PBE gives ordered Pb3P0.5As1.5 in R-3m, rhombohedral (+0.5% biaxial strain in the (0001) plane) a volume of 34.1 Å³ per atom.

PBE+U gives Er4EuZn15 in R-3m a lattice constant a of 6.127 Å and a lattice constant c of 35.74 Å.

PBEsol gives Sc2In3AlN6 in Amm2, orthorhombic (-3% uniaxial strain along [010]) a volume of 11.4 Å³ per atom.

PET-OMat-S (machine-learned potential) predicts that ordered LiCl0.5Br0.5 in R-3m, rhombohedral (+0.75% shear strain between [1-100] and [0001]) has an energy relative to the unstrained cell of 0.052 meV/atom and a shear stress of 0.117 GPa.